r2SCAN run on LuScB₄ in Pmmm finished: volume = 10.6 Å³/atom
PBEsol run on VPtNi in P6̄m2 finished: volume = 12.7 Å³/atom
HSE06 run on PtZn₂Al in P6₃/mmc finished: volume = 15.6 Å³/atom
PBEsol run on Ba₂Ag₂In in Immm finished: volume = 29.9 Å³/atom